Calculated properties

[r2SCAN+rVV10] Au₂TlBi₂(201̄) in #12, slab: large: S adsorption energy with the functional used in this calculation = -0.32 eV